{"compound": "alpha-yttrium dicarbide", "method": "PBE", "magnetization M [Bohr magnetons per atom]": 0.00}
{"compound": "Ba4Si23", "space_group": "Pm-3n", "method": "r2SCAN", "magnetization M [Bohr magnetons per atom]": 0.00}
{"compound": "Ti2BeGe2", "space_group": "P4/mbm", "method": "r2SCAN", "magnetization M [Bohr magnetons per atom]": 0.00}
{"compound": "ThCaB4C4", "space_group": "No. 83", "method": "PBEsol", "magnetization M [Bohr magnetons per atom]": 0.00}
{"compound": "NaNbS3", "space_group": "R3c", "method": "r2SCAN+rVV10", "magnetization M [Bohr magnetons per atom]": 0.00}
{"compound": "paralaurionite (lead hydroxide chloride)", "method": "vdW-DF-cx", "magnetization M [Bohr magnetons per atom]": 0.00}
{"compound": "Mg3Pt3Sn2Ge", "space_group": "Imm2", "method": "r2SCAN", "magnetization M [Bohr magnetons per atom]": 0.00}
{"compound": "HfTiC2", "space_group": "R-3m", "method": "r2SCAN", "magnetization M [Bohr magnetons per atom]": 0.00}
{"compound": "Al2Mo3B10", "space_group": "No. 166", "method": "r2SCAN+rVV10", "magnetization M [Bohr magnetons per atom]": 0.00}
{"compound": "Nb3B3C", "space_group": "No. 63", "method": "r2SCAN", "magnetization M [Bohr magnetons per atom]": 0.00}
{"compound": "Pb3Ni4Lu4", "space_group": "No. 71", "method": "r2SCAN+rVV10", "magnetization M [Bohr magnetons per atom]": 0.00}
{"compound": "TlNaSe2", "space_group": "No. 140", "method": "HSE06+D3", "magnetization M [Bohr magnetons per atom]": 0.00}